Within GGA-PBEsol, Zn on the Fe site (13-fold site) in epsilon-Al8Fe5 (substitution level 1/10) is found to have a mean density of states in a window of roughly ±0.4 eV centred on E_F of 0.554 states/eV per atom, a spin polarization near the Fermi level of -42.89 %, a net μ_spin per cell of 10.61 μ_B and a largest local magnetic moment (spin contribution) of 1.809 μ_B.
TaCo3 intermetallic (I4/mmm) was studied in HISS, where its mean density of states in a window of roughly ±0.4 eV centred on E_F equals 0.285 states/eV per atom, its spin polarization near the Fermi level equals -7.99 % and its largest local magnetic moment (spin contribution) equals 1.877 μ_B.
Within r²SCAN, the vanadium molybdenum boride VMo3B4 (Pm) is found to have a mean density of states in a window of roughly ±0.4 eV centred on E_F of 0.469 states/eV per atom.
Within r²SCAN+D3(BJ), P on the Se site (site 3 of 4) in Pt5Se8Te2 (P-3m1) (substitution level 1/24) is found to have a mean density of states in a window of roughly ±0.4 eV centred on E_F of 0.261 states/eV per atom.
Within HSE, TaPd6Cu5 intermetallic (Cmmm) is found to have a mean density of states in a window of roughly ±0.4 eV centred on E_F of 0.253 states/eV per atom.
Within GGA-PBEsol, Ga on the In site (6-fold site) in calcium manganese indium selenide CaMnIn4Se8 (R3m) (substitution level 1/8) (remark: doubtful) is found to have a mean density of states in a window of roughly ±0.4 eV centred on E_F of 0.183 states/eV per atom, a net μ_spin per cell of 9.464 μ_B and a largest local magnetic moment (spin contribution) of 4.147 μ_B.
the zirconium titanium niobium nitride Zr3TiNb3N8 (R-3m) was studied in r²SCAN, where its mean density of states in a window of roughly ±0.4 eV centred on E_F equals 0.354 states/eV per atom.
Within rev-vdW-DF2, the zirconium platinum selenide ZrPt2Se6 (P-3m1) is found to have a mean density of states in a window of roughly ±0.4 eV centred on E_F of 0.205 states/eV per atom.
Within r²SCAN+SOC, Ag2AuSn (Cmcm) is found to have a mean density of states in a window of roughly ±0.4 eV centred on E_F of 0.312 states/eV per atom.
Within optPBE-vdW, Re on the Mo site in MoNi3 intermetallic (P63/mmc) (substitution level 1/6) is found to have a mean density of states in a window of roughly ±0.4 eV centred on E_F of 1.130 states/eV per atom.
Au on the vanadium site in D022 Al3V (doped with 11.1% gold) was studied in r²SCAN+SOC, where its mean density of states in a window of roughly ±0.4 eV centred on E_F equals 0.274 states/eV per atom.
HfMoGe (Pnma) was studied in r²SCAN, where its mean density of states in a window of roughly ±0.4 eV centred on E_F equals 0.417 states/eV per atom.